{"compound": "propene adsorbed on α-cristobalite SiO2(101) with 4.9 single silanols per nm²", "system": "adsorbed as the whole molecule, 0.61 per square nanometre", "method": "ωB97M-V//r2SCAN+rVV10", "remark": "the same calculation in r2SCAN+rVV10 missed its lab check", "adsorption energy (negative if bound) [eV]": -0.44}
{"compound": "the reaction CH3C(C)CHCCH2* → CH3C(C)CH* + CH2C* on Ru(0001)", "method": "rev-vdW-DF2", "remark": "this method missed its lab check", "activation barrier from the adsorbed reactant [eV]": 0.68}
{"compound": "amorphous InGaZnO4", "system": "O atom (bonded to 3 In and 1 Zn; 4.00 Å from the defect) at an O vacancy holding one H (charge -1; as H on metal; the missing O was bonded to 1 In, 1 Ga and 1 Zn; nearest metals Ga at 1.4 Å, In at 1.7 Å, Zn at 2.2 Å, Zn at 3.3 Å and In at 3.5 Å)", "method": "LAK on r2SCAN geometries", "remark": "such values missed their lab check; a learned potential made the glass; metals trap two of the electrons, and in HSE06 such forms are almost never as stable as charge +1", "quadrupole coupling C_Q of ¹⁷O [MHz]": 2.07}
{"compound": "gas-phase dissociative ionization e⁻ + Rh(C5Me5)(cod) → Rh(cod) + C5Me5⁺ + 2 e⁻", "system": "cod: 1,5-cyclooctadiene", "method": "PBE0-D3(BJ)//ωB97X-D3(BJ)", "remark": "not checked against measurements", "thermochemical threshold energy at 0 K [eV]": 10.53}
{"compound": "the reaction cyclo[CCH(O)CHCHCHCH]* + O* → cyclo[CCH(O)CCHCHCH]* + OH* on Mo(111)", "method": "rev-vdW-DF2", "C-H distance in the transition state (breaking bond) [Å]": 1.43, "H-O distance in the transition state (forming bond) [Å]": 1.17, "magnitude of the transition state's imaginary frequency (rigid slab) [cm-1]": 1243, "net Bader charge on the adsorbate in the transition state [e]": -2.63, "zero-point correction to the forward barrier [eV]": -0.13}
{"compound": "the aqueous cleavage of the Si-H bond of Si(SiH3)(SnH3)(OH)-H (a cluster model of SiGeSn) by F⁻", "system": "3 further explicit waters, etchant at 1 mol/L", "method": "PBE0-D3(BJ)/SMD//B3LYP-D4", "remark": "this method missed its lab check", "Gibbs energy of the reactant complex relative to the separated reactants (25 °C) [kJ/mol]": 17.4, "Gibbs energy of the product complex relative to the separated reactants (25 °C) [kJ/mol]": -33.0}
{"compound": "ferroelectric LiTaO3", "system": "Mo-on-Li substitution, atoms exchanged with reservoirs of the pure elements", "method": "HSE06", "remark": "an unsure finite-size correction; a hybrid suits this metal reservoir poorly; not checked against measurements", "formation energy with Fermi level at valence band top (charge +5) [eV]": -12.51}
{"compound": "Si", "system": "Te–vacancy pair, spin magnetic moments of 2 and 1 μB in charge states 0 and -1, respectively", "method": "r2SCAN", "remark": "the spin is unsure; this method missed its lab check", "transition level above valence band (0/-1) [eV]": 0.71, "transition level below conduction band (0/-1) [eV]": 0.06}
{"compound": "diffusion of the O vacancy along the (01-12) twin boundary in corundum Al2O3", "system": "charge state of the defect: 0", "method": "HSE06", "remark": "not checked against measurements; not relaxed in its magnetic state", "segregation energy from the same defect in bulk Al2O3 (negative if bound) [eV]": -0.13}
{"compound": "3C-SiC", "system": "Sn-on-Si substitution", "method": "r2SCAN", "Bader charge of the Sn atom (defect charge 0) [e]": 1.60}
{"compound": "amorphous SiO2 with one OH group per six Si atoms (Si36O75H6 model)", "system": "reaction Si-O + NH3 → Si-NH2 + H-O of one molecule with one Si-O bond, reacted configuration for one typical 1.61 Å bond, starting first shell of attacked Si: 4 O, of departing O: 2 Si, starting angle at O 134°", "method": "r2SCAN+rVV10", "remark": "the glass is a bond-switching model", "Bader charge of the attacked Si [e]": 3.23, "Bader charge of the leaving O [e]": -1.48, "Bader charge of the molecule's N [e]": -1.71, "Bader charge of the transferred H [e]": 0.67}
{"compound": "monoclinic HfO2", "system": "Cu-on-Hf substitution, charge -3, atom: O with 2 Hf at 1.95 to 2.02 Å and 1 Cu at 1.97 Å, 2.0 Å from the defect", "method": "r2SCAN ΔSCF", "remark": "such values missed their lab check", "core-level O 1s binding-energy shift (relative to the same site in the perfect crystal) [eV]": -1.01, "core-level O 1s binding-energy shift (relative to the mean over O's sites in the perfect crystal) [eV]": -1.26, "initial-state part of the O 1s shift (relative to the same site in the perfect crystal) [eV]": -0.91, "final-state (screening) part of the O 1s shift (relative to the same site in the perfect crystal) [eV]": -0.10}
{"compound": "CH3CH2I(ads) → CH3CHI(ads) + H(ads) on the Ir(111) surface", "method": "rev-vdW-DF2", "remark": "a reactant or product has no intact minimum", "C-H distance in the transition state (breaking bond) [Å]": 1.29, "magnitude of the transition state's imaginary frequency (rigid slab) [cm-1]": 352, "net Bader charge on the adsorbate in the transition state [e]": 0.25, "zero-point correction to the forward barrier [eV]": -0.10}
{"compound": "parallel bilayer of ZrS2 on H-MoTe2 in AbA CaB stacking", "system": "stacking sequence read from the bottom up, capital letters denote anions, lattice-matched by strain", "method": "optB86b-vdW", "remark": "not checked against measurements; rough, as the gap is nearly or fully closed; a negative gap means that bands overlap", "computed band gap [eV]": -0.04}
{"compound": "N-doped antipolar Pbca HfO2 (6.25% of anion sites) with charge-compensating vacancies on 3.12% of the O sites", "system": "unstrained Hf32O58N4 supercell", "method": "LDA", "remark": "not checked against measurements", "energy relative to the polar Pca21 phase [meV per formula unit]": -0.5}